First-principles data

monoclinic ordered In0.6Al0.4P (010) (C2/m), 5.6 Å film / r2SCAN+SOC (remark: doubtful: it includes the strain energy of another functional's geometry) / surface energy 0.67 J/m2
monoclinic La6Co2N (010) (C2/m), 5.7 Å film / WC (remark: doubtful: it includes the strain energy of another functional's geometry) / surface energy 0.97 J/m2
rhombohedral GaAl3PSb3 (11-20) (R3m), 6.4 Å film / PET-OMat-S (machine-learned potential) / surface energy 0.52 J/m2
Co3Si (Pmmn), (100) surface, 7.9 Å film / GGA-PBEsol / surface energy 2.23 J/m2
tetragonal Sr2NbO4 (100) (I4/mmm), 10.0 Å film / HSEsol (remark: doubtful: it includes the strain energy of another functional's geometry) / surface energy 1.03 J/m2
monoclinic NaGaAs (001) (C2/m), 14.2 Å film / PET-OMAD-S (machine-learned potential) / surface energy 0.20 J/m2
hexagonal VW2CN2 (11-20) (P-6m2), 8.5 Å film / HSE06 hybrid DFT (remark: doubtful: it includes the strain energy of another functional's geometry) / surface energy 3.39 J/m2
rhombohedral CdHg2Zn2S5 (11-20) (R3m), 4.0 Å film / PET-OMat-S (machine-learned potential) / surface energy 0.17 J/m2
tetragonal RuZn4 (110) (I4/m), 17.7 Å film / BLYP (remark: doubtful: it includes the strain energy of another functional's geometry) / surface energy 0.37 J/m2
cubic PbF3 (001) (Fm-3m), 4.5 Å film / r2SCAN+rVV10+SOC / surface energy 0.30 J/m2
Ta4W3Mo4 (C2/m), (110) surface, 8.9 Å film / HSE06 hybrid DFT (remark: doubtful: it includes the strain energy of another functional's geometry) / surface energy 3.34 J/m2
Ag2Ga2SSe3 (C2), (100) surface, 5.4 Å film / r2SCAN meta-GGA / surface energy 0.72 J/m2